MgPb₃Se₄ [Pm3̄m]
functional: r²SCAN
remark: doubtful: the cell and its end members may not have kept one structure
formation energy referenced to the Fm3̄m phases of PbSe and MgSe: 95.55 meV/atom

MgPbSe₂ [P4/mmm]
functional: PET-OMat-S (machine-learned potential)
formation energy referenced to the Fm3̄m phases of PbSe and MgSe: 129.5 meV/atom